Relaxed structures from a DFT study of Ir(cyclo[CCHCHCHCH])(C2H4)2 adsorbed on Ir(100)

They can include metastable forms and reference structures, such as a clean host or a free molecule. Learned potentials proposed many of the starting structures, and made any amorphous part.

A slab (C9H12Ir126), relaxed in rev-vdW-DF2 with the first 75 atoms held:
147
Lattice="13.643 0 0 0 13.643 0 0 0 25" pbc="T T F"
Ir 0 0 6
Ir 2.729 0 6
Ir 5.457 0 6
Ir 8.186 0 6
Ir 10.914 0 6
Ir 0 2.729 6
Ir 2.729 2.729 6
Ir 5.457 2.729 6
Ir 8.186 2.729 6
Ir 10.914 2.729 6
Ir 0 5.457 6
Ir 2.729 5.457 6
Ir 5.457 5.457 6
Ir 8.186 5.457 6
Ir 10.914 5.457 6
Ir 0 8.186 6
Ir 2.729 8.186 6
Ir 5.457 8.186 6
Ir 8.186 8.186 6
Ir 10.914 8.186 6
Ir 0 10.914 6
Ir 2.729 10.914 6
Ir 5.457 10.914 6
Ir 8.186 10.914 6
Ir 10.914 10.914 6
Ir 1.364 1.364 7.929
Ir 4.093 1.364 7.929
Ir 6.822 1.364 7.929
Ir 9.55 1.364 7.929
Ir 12.279 1.364 7.929
Ir 1.364 4.093 7.929
Ir 4.093 4.093 7.929
Ir 6.822 4.093 7.929
Ir 9.55 4.093 7.929
Ir 12.279 4.093 7.929
Ir 1.364 6.822 7.929
Ir 4.093 6.822 7.929
Ir 6.822 6.822 7.929
Ir 9.55 6.822 7.929
Ir 12.279 6.822 7.929
Ir 1.364 9.55 7.929
Ir 4.093 9.55 7.929
Ir 6.822 9.55 7.929
Ir 9.55 9.55 7.929
Ir 12.279 9.55 7.929
Ir 1.364 12.279 7.929
Ir 4.093 12.279 7.929
Ir 6.822 12.279 7.929
Ir 9.55 12.279 7.929
Ir 12.279 12.279 7.929
Ir 0 0 9.859
Ir 2.729 0 9.859
Ir 5.457 0 9.859
Ir 8.186 0 9.859
Ir 10.914 0 9.859
Ir 0 2.729 9.859
Ir 2.729 2.729 9.859
Ir 5.457 2.729 9.859
Ir 8.186 2.729 9.859
Ir 10.914 2.729 9.859
Ir 0 5.457 9.859
Ir 2.729 5.457 9.859
Ir 5.457 5.457 9.859
Ir 8.186 5.457 9.859
Ir 10.914 5.457 9.859
Ir 0 8.186 9.859
Ir 2.729 8.186 9.859
Ir 5.457 8.186 9.859
Ir 8.186 8.186 9.859
Ir 10.914 8.186 9.859
Ir 0 10.914 9.859
Ir 2.729 10.914 9.859
Ir 5.457 10.914 9.859
Ir 8.186 10.914 9.859
Ir 10.914 10.914 9.859
Ir 1.364 1.362 11.804
Ir 4.108 1.373 11.828
Ir 6.831 1.372 11.842
Ir 9.543 1.371 11.83
Ir 12.272 1.362 11.807
Ir 1.36 4.088 11.802
Ir 4.075 4.079 11.797
Ir 6.828 4.075 11.783
Ir 9.54 4.088 11.828
Ir 12.272 4.092 11.801
Ir 1.369 6.831 11.828
Ir 4.071 6.843 11.793
Ir 6.825 6.843 11.793
Ir 9.554 6.821 11.825
Ir 12.285 6.829 11.819
Ir 4.085 9.542 11.823
Ir 6.811 9.545 11.818
Ir 9.552 9.549 11.812
Ir 12.292 9.542 11.827
Ir 1.366 9.555 11.816
Ir 1.36 12.284 11.805
Ir 4.089 12.283 11.803
Ir 6.823 12.279 11.803
Ir 9.552 12.279 11.805
Ir 12.273 12.28 11.803
Ir 2.726 0.002 13.63
Ir 13.641 0.005 13.626
Ir 2.693 2.725 13.624
Ir 10.93 2.732 13.635
Ir 13.636 2.724 13.624
Ir 5.461 5.431 13.557
Ir 13.64 5.435 13.619
Ir 10.931 5.454 13.636
Ir 8.183 8.202 13.628
Ir 10.906 8.184 13.636
Ir -0.001 10.937 13.625
Ir 2.727 10.935 13.623
Ir 5.455 10.921 13.627
Ir 8.186 10.919 13.63
Ir 10.914 10.917 13.631
Ir 5.456 13.61 13.631
Ir 8.189 13.62 13.637
Ir 10.912 13.642 13.631
Ir 5.407 2.698 13.743
Ir 8.19 2.75 13.719
Ir 2.727 5.446 13.651
Ir 8.153 5.467 13.665
Ir 5.468 8.217 13.671
Ir 13.616 8.188 13.685
Ir 2.742 8.188 13.755
C 5.76 5.075 15.55
C 7.276 5.051 15.615
Ir 4.338 6.674 15.568
H 0.578 7.981 15.55
C 1.734 8.165 15.608
C 7.692 3.61 15.709
C 5.319 3.664 15.746
C 6.471 2.809 15.824
H 1.833 9.164 16.053
H 6.465 1.802 16.238
H 4.343 3.408 16.16
H 8.572 3.354 16.308
H 7.784 5.785 16.255
H 1.867 6.103 16.292
C 2.383 7.071 16.394
H 5.777 8.808 16.546
C 4.913 8.266 16.937
H 4.058 8.901 17.18
H 2.505 7.335 17.457
C 5.094 7.013 17.573
H 6.101 6.619 17.704
H 4.371 6.66 18.313

A slab (C9H12Ir126), relaxed in rev-vdW-DF2 with the first 75 atoms held:
147
Lattice="13.643 0 0 0 13.643 0 0 0 25" pbc="T T F"
Ir 0 0 6
Ir 2.729 0 6
Ir 5.457 0 6
Ir 8.186 0 6
Ir 10.914 0 6
Ir 0 2.729 6
Ir 2.729 2.729 6
Ir 5.457 2.729 6
Ir 8.186 2.729 6
Ir 10.914 2.729 6
Ir 0 5.457 6
Ir 2.729 5.457 6
Ir 5.457 5.457 6
Ir 8.186 5.457 6
Ir 10.914 5.457 6
Ir 0 8.186 6
Ir 2.729 8.186 6
Ir 5.457 8.186 6
Ir 8.186 8.186 6
Ir 10.914 8.186 6
Ir 0 10.914 6
Ir 2.729 10.914 6
Ir 5.457 10.914 6
Ir 8.186 10.914 6
Ir 10.914 10.914 6
Ir 1.364 1.364 7.929
Ir 4.093 1.364 7.929
Ir 6.822 1.364 7.929
Ir 9.55 1.364 7.929
Ir 12.279 1.364 7.929
Ir 1.364 4.093 7.929
Ir 4.093 4.093 7.929
Ir 6.822 4.093 7.929
Ir 9.55 4.093 7.929
Ir 12.279 4.093 7.929
Ir 1.364 6.822 7.929
Ir 4.093 6.822 7.929
Ir 6.822 6.822 7.929
Ir 9.55 6.822 7.929
Ir 12.279 6.822 7.929
Ir 1.364 9.55 7.929
Ir 4.093 9.55 7.929
Ir 6.822 9.55 7.929
Ir 9.55 9.55 7.929
Ir 12.279 9.55 7.929
Ir 1.364 12.279 7.929
Ir 4.093 12.279 7.929
Ir 6.822 12.279 7.929
Ir 9.55 12.279 7.929
Ir 12.279 12.279 7.929
Ir 0 0 9.859
Ir 2.729 0 9.859
Ir 5.457 0 9.859
Ir 8.186 0 9.859
Ir 10.914 0 9.859
Ir 0 2.729 9.859
Ir 2.729 2.729 9.859
Ir 5.457 2.729 9.859
Ir 8.186 2.729 9.859
Ir 10.914 2.729 9.859
Ir 0 5.457 9.859
Ir 2.729 5.457 9.859
Ir 5.457 5.457 9.859
Ir 8.186 5.457 9.859
Ir 10.914 5.457 9.859
Ir 0 8.186 9.859
Ir 2.729 8.186 9.859
Ir 5.457 8.186 9.859
Ir 8.186 8.186 9.859
Ir 10.914 8.186 9.859
Ir 0 10.914 9.859
Ir 2.729 10.914 9.859
Ir 5.457 10.914 9.859
Ir 8.186 10.914 9.859
Ir 10.914 10.914 9.859
Ir 1.366 1.367 11.799
Ir 4.104 1.359 11.801
Ir 6.823 1.363 11.806
Ir 9.55 1.364 11.809
Ir 12.266 1.36 11.796
Ir 1.363 4.109 11.82
Ir 4.075 4.1 11.84
Ir 6.821 4.092 11.806
Ir 9.552 4.092 11.807
Ir 12.294 4.1 11.837
Ir 1.367 6.813 11.835
Ir 4.095 6.821 11.83
Ir 6.821 6.822 11.805
Ir 9.551 6.822 11.805
Ir 12.28 6.819 11.833
Ir 4.096 9.548 11.812
Ir 12.273 9.55 11.809
Ir 1.363 9.552 11.811
Ir 6.821 9.555 11.803
Ir 9.549 9.556 11.803
Ir 1.364 12.282 11.8
Ir 4.098 12.283 11.804
Ir 6.824 12.28 11.809
Ir 9.548 12.281 11.81
Ir 12.272 12.284 11.802
Ir 2.733 -0.001 13.618
Ir 5.46 0.001 13.63
Ir 8.185 0.002 13.628
Ir 10.913 0.001 13.631
Ir 13.636 0.001 13.615
Ir 2.723 2.674 13.647
Ir 5.468 2.724 13.623
Ir 8.187 2.729 13.627
Ir 10.911 2.724 13.627
Ir 13.637 2.681 13.647
Ir 5.478 5.458 13.632
Ir 8.185 5.458 13.626
Ir 10.893 5.457 13.631
Ir 5.482 8.192 13.629
Ir 8.186 8.187 13.624
Ir 10.887 8.193 13.628
Ir 2.732 10.94 13.617
Ir 5.459 10.916 13.629
Ir 8.185 10.915 13.627
Ir 10.912 10.916 13.629
Ir 13.638 10.943 13.616
Ir 2.741 8.245 13.681
Ir 13.626 8.247 13.677
Ir 2.753 5.422 13.767
Ir 13.626 5.438 13.759
Ir 1.361 3.868 15.614
C 1.327 5.882 15.702
C 0.155 6.747 15.717
C 2.516 6.738 15.688
C 0.596 8.148 15.718
C 2.087 8.143 15.71
H 4.036 3.099 16.108
H 3.47 6.445 16.127
H 12.839 6.454 16.141
H 13.268 1.771 16.238
H 0.053 8.899 16.298
H 2.638 8.883 16.298
H 12.361 4.081 16.391
C 3.095 2.936 16.639
C 0.146 2.513 16.847
H 2.873 1.89 16.859
C 13.267 3.826 16.948
C 2.564 3.978 17.436
H 3.109 4.92 17.509
H 0.748 2.092 17.657
H 13.458 4.426 17.841
H 1.953 3.748 18.313

A slab (C9H12Ir126), relaxed in rev-vdW-DF2 with the first 75 atoms held:
147
Lattice="13.643 0 0 0 13.643 0 0 0 25" pbc="T T F"
Ir 0 0 6
Ir 2.729 0 6
Ir 5.457 0 6
Ir 8.186 0 6
Ir 10.914 0 6
Ir 0 2.729 6
Ir 2.729 2.729 6
Ir 5.457 2.729 6
Ir 8.186 2.729 6
Ir 10.914 2.729 6
Ir 0 5.457 6
Ir 2.729 5.457 6
Ir 5.457 5.457 6
Ir 8.186 5.457 6
Ir 10.914 5.457 6
Ir 0 8.186 6
Ir 2.729 8.186 6
Ir 5.457 8.186 6
Ir 8.186 8.186 6
Ir 10.914 8.186 6
Ir 0 10.914 6
Ir 2.729 10.914 6
Ir 5.457 10.914 6
Ir 8.186 10.914 6
Ir 10.914 10.914 6
Ir 1.364 1.364 7.929
Ir 4.093 1.364 7.929
Ir 6.822 1.364 7.929
Ir 9.55 1.364 7.929
Ir 12.279 1.364 7.929
Ir 1.364 4.093 7.929
Ir 4.093 4.093 7.929
Ir 6.822 4.093 7.929
Ir 9.55 4.093 7.929
Ir 12.279 4.093 7.929
Ir 1.364 6.822 7.929
Ir 4.093 6.822 7.929
Ir 6.822 6.822 7.929
Ir 9.55 6.822 7.929
Ir 12.279 6.822 7.929
Ir 1.364 9.55 7.929
Ir 4.093 9.55 7.929
Ir 6.822 9.55 7.929
Ir 9.55 9.55 7.929
Ir 12.279 9.55 7.929
Ir 1.364 12.279 7.929
Ir 4.093 12.279 7.929
Ir 6.822 12.279 7.929
Ir 9.55 12.279 7.929
Ir 12.279 12.279 7.929
Ir 0 0 9.859
Ir 2.729 0 9.859
Ir 5.457 0 9.859
Ir 8.186 0 9.859
Ir 10.914 0 9.859
Ir 0 2.729 9.859
Ir 2.729 2.729 9.859
Ir 5.457 2.729 9.859
Ir 8.186 2.729 9.859
Ir 10.914 2.729 9.859
Ir 0 5.457 9.859
Ir 2.729 5.457 9.859
Ir 5.457 5.457 9.859
Ir 8.186 5.457 9.859
Ir 10.914 5.457 9.859
Ir 0 8.186 9.859
Ir 2.729 8.186 9.859
Ir 5.457 8.186 9.859
Ir 8.186 8.186 9.859
Ir 10.914 8.186 9.859
Ir 0 10.914 9.859
Ir 2.729 10.914 9.859
Ir 5.457 10.914 9.859
Ir 8.186 10.914 9.859
Ir 10.914 10.914 9.859
Ir 1.359 1.364 11.807
Ir 4.095 1.356 11.805
Ir 6.829 1.358 11.809
Ir 9.551 1.359 11.803
Ir 12.276 1.362 11.801
Ir 1.367 4.093 11.825
Ir 4.096 4.099 11.824
Ir 6.823 4.093 11.824
Ir 9.549 4.093 11.803
Ir 12.277 4.094 11.8
Ir 1.381 6.812 11.846
Ir 4.092 6.804 11.842
Ir 6.806 6.814 11.836
Ir 9.552 6.823 11.809
Ir 12.294 6.833 11.823
Ir 4.086 9.545 11.804
Ir 6.823 9.549 11.806
Ir 9.55 9.548 11.809
Ir 12.286 9.546 11.817
Ir 1.354 9.558 11.804
Ir 1.356 12.284 11.794
Ir 4.096 12.278 11.793
Ir 6.827 12.273 11.803
Ir 9.548 12.276 11.807
Ir 12.268 12.281 11.797
Ir 10.914 -0.001 13.626
Ir 13.639 0.004 13.624
Ir 8.21 2.72 13.627
Ir 10.915 2.728 13.624
Ir 13.619 2.72 13.626
Ir 13.622 5.432 13.63
Ir 8.208 5.455 13.629
Ir 10.914 5.453 13.627
Ir 5.453 8.241 13.649
Ir 8.181 8.188 13.627
Ir 10.902 8.186 13.631
Ir 2.726 10.946 13.605
Ir 5.461 10.916 13.621
Ir 8.187 10.913 13.631
Ir 10.911 10.916 13.627
Ir 13.629 10.95 13.615
Ir 2.725 13.624 13.614
Ir 5.458 13.616 13.617
Ir 8.188 13.641 13.628
Ir 2.73 2.679 13.661
Ir 5.465 2.678 13.655
Ir 13.599 8.185 13.698
Ir 2.71 8.274 13.722
Ir 2.721 5.433 13.756
Ir 5.49 5.442 13.755
H 0.357 8.254 15.48
C 1.555 8.444 15.498
Ir 4.094 7.086 15.609
C 3.365 2.871 15.693
C 4.862 2.887 15.69
C 2.913 4.274 15.745
C 5.279 4.302 15.743
C 4.087 5.134 15.831
H 1.616 9.478 15.86
H 1.952 4.521 16.195
H 6.234 4.583 16.188
H 2.843 2.11 16.28
H 5.403 2.139 16.278
H 6.666 7.794 16.305
H 1.59 6.481 16.407
C 2.134 7.432 16.434
C 5.85 7.339 16.871
H 4.747 9.2 17.115
C 4.774 8.129 17.348
H 6.102 6.413 17.392
H 2.206 7.802 17.465
H 4.239 7.839 18.254

A slab (C9H12Ir126), relaxed in rev-vdW-DF2 with the first 75 atoms held:
147
Lattice="13.643 0 0 0 13.643 0 0 0 25" pbc="T T F"
Ir 0 0 6
Ir 2.729 0 6
Ir 5.457 0 6
Ir 8.186 0 6
Ir 10.914 0 6
Ir 0 2.729 6
Ir 2.729 2.729 6
Ir 5.457 2.729 6
Ir 8.186 2.729 6
Ir 10.914 2.729 6
Ir 0 5.457 6
Ir 2.729 5.457 6
Ir 5.457 5.457 6
Ir 8.186 5.457 6
Ir 10.914 5.457 6
Ir 0 8.186 6
Ir 2.729 8.186 6
Ir 5.457 8.186 6
Ir 8.186 8.186 6
Ir 10.914 8.186 6
Ir 0 10.914 6
Ir 2.729 10.914 6
Ir 5.457 10.914 6
Ir 8.186 10.914 6
Ir 10.914 10.914 6
Ir 1.364 1.364 7.929
Ir 4.093 1.364 7.929
Ir 6.822 1.364 7.929
Ir 9.55 1.364 7.929
Ir 12.279 1.364 7.929
Ir 1.364 4.093 7.929
Ir 4.093 4.093 7.929
Ir 6.822 4.093 7.929
Ir 9.55 4.093 7.929
Ir 12.279 4.093 7.929
Ir 1.364 6.822 7.929
Ir 4.093 6.822 7.929
Ir 6.822 6.822 7.929
Ir 9.55 6.822 7.929
Ir 12.279 6.822 7.929
Ir 1.364 9.55 7.929
Ir 4.093 9.55 7.929
Ir 6.822 9.55 7.929
Ir 9.55 9.55 7.929
Ir 12.279 9.55 7.929
Ir 1.364 12.279 7.929
Ir 4.093 12.279 7.929
Ir 6.822 12.279 7.929
Ir 9.55 12.279 7.929
Ir 12.279 12.279 7.929
Ir 0 0 9.859
Ir 2.729 0 9.859
Ir 5.457 0 9.859
Ir 8.186 0 9.859
Ir 10.914 0 9.859
Ir 0 2.729 9.859
Ir 2.729 2.729 9.859
Ir 5.457 2.729 9.859
Ir 8.186 2.729 9.859
Ir 10.914 2.729 9.859
Ir 0 5.457 9.859
Ir 2.729 5.457 9.859
Ir 5.457 5.457 9.859
Ir 8.186 5.457 9.859
Ir 10.914 5.457 9.859
Ir 0 8.186 9.859
Ir 2.729 8.186 9.859
Ir 5.457 8.186 9.859
Ir 8.186 8.186 9.859
Ir 10.914 8.186 9.859
Ir 0 10.914 9.859
Ir 2.729 10.914 9.859
Ir 5.457 10.914 9.859
Ir 8.186 10.914 9.859
Ir 10.914 10.914 9.859
Ir 1.357 1.374 11.839
Ir 4.093 1.365 11.806
Ir 6.825 1.36 11.817
Ir 9.528 1.37 11.792
Ir 12.298 1.37 11.781
Ir 1.359 4.085 11.829
Ir 4.093 4.097 11.805
Ir 6.823 4.089 11.811
Ir 9.55 4.097 11.823
Ir 12.284 4.088 11.829
Ir 1.368 6.811 11.801
Ir 4.092 6.82 11.809
Ir 6.817 6.815 11.804
Ir 9.552 6.827 11.817
Ir 12.27 6.829 11.818
Ir 1.371 9.549 11.801
Ir 4.093 9.548 11.808
Ir 6.814 9.545 11.81
Ir 12.277 9.549 11.815
Ir 9.542 9.561 11.831
Ir 1.358 12.293 11.824
Ir 4.091 12.275 11.808
Ir 6.824 12.271 11.816
Ir 9.537 12.26 11.79
Ir 12.284 12.257 11.812
Ir 2.759 -0.001 13.632
Ir 5.455 -0.001 13.626
Ir 10.937 0.023 13.556
Ir 2.752 2.731 13.637
Ir 5.452 2.729 13.63
Ir 8.171 2.732 13.631
Ir -0.001 5.474 13.635
Ir 2.729 5.456 13.631
Ir 5.457 5.456 13.629
Ir 8.183 5.46 13.632
Ir 10.913 5.461 13.64
Ir 0.022 8.177 13.622
Ir 2.729 8.184 13.626
Ir 5.454 8.183 13.628
Ir 8.161 8.179 13.629
Ir 0.022 10.88 13.618
Ir 2.734 10.911 13.63
Ir 5.455 10.912 13.63
Ir 8.159 0.005 13.663
Ir 10.907 2.695 13.663
Ir 13.623 2.734 13.715
Ir 10.906 8.158 13.663
Ir 8.177 10.929 13.675
Ir 10.919 10.896 13.738
Ir 0.031 13.593 13.749
C 11.306 0.31 15.555
C 11.342 1.825 15.615
H 10.813 8.829 15.598
Ir 9.685 12.561 15.566
C 12.788 2.231 15.705
C 10.97 9.973 15.655
C 13.578 1.001 15.825
C 12.713 13.501 15.752
H 11.977 10.106 16.075
H 0.941 0.989 16.243
H 12.963 12.525 16.169
H 10.619 2.337 16.263
H 13.05 3.106 16.307
H 8.923 10.074 16.362
C 9.877 10.616 16.433
H 7.206 13.272 16.513
C 8.037 12.725 16.965
H 9.181 0.877 17.413
H 7.767 11.752 17.381
H 10.128 10.813 17.49
C 9.161 13.43 17.467
H 9.766 13.006 18.275
